[hybrid DFT (HSE06)] RbRe2O2F9 [P2/c]: calculated least direct gap = 3.19 eV
[hybrid DFT (HSE06)] Rb2Cd(CO3)2 [R-3m, No. 166]: calculated least direct gap = 4.67 eV, calculated band gap with spin-orbit coupling = 4.67 eV
[hybrid DFT (HSE06)] CsNaAgAs [P2_1/m, No. 11]: calculated least direct gap = 1.69 eV, calculated band gap with spin-orbit coupling = 1.35 eV
[hybrid DFT (HSE06)] Cs2TlYbF6 [Fm-3m, No. 225]: calculated least direct gap = 4.65 eV